Al-doped rutile TiO2 with 2 Al replacing Ti and 1 O vacancy per 8 formula units (lowest-energy configuration found, (110) film coherently strained to SnO2, space group P1) was studied in DFT (LDA) (remark: not checked against measurements; the film keeps a shear from its dopants' order), where its in-plane film strain due to the basal lattice mismatch (positive if tensile) equals 4.90 % and its in-plane lattice-mismatch strain via c (negative if compressive) equals 9.05 %.